DFT results

compound, symmetry, system, method, remark, formation energy per atom [eV per atom]
InAl2P2As, Imm2, -, GGA-PBEsol, -, -0.41
GeZrO3, Amm2, -, MS2, doubtful: it includes the strain energy of another functional's geometry, -2.46
La3Fe2AlO9, Cmmm, -, r²SCAN, doubtful: it includes the strain energy of another functional's geometry, -3.01
Nb4RuAlC2, P-3m1, -, GGA-PBEsol, doubtful: it includes the strain energy of another functional's geometry, -0.50
HgCdSnSe2S2, C2, -, LDA, doubtful: it includes the strain energy of another functional's geometry, -0.39
Mg4S2SeTe, Imma, "Imma ordering, 46% unlike pairs", LAK, doubtful: it includes the strain energy of another functional's geometry, -1.26
Cu3AgCl4, P-43m, -, LDA, -, -0.52
BiScAl2O6, P21/c, -, PW91, doubtful: it includes the strain energy of another functional's geometry, -2.58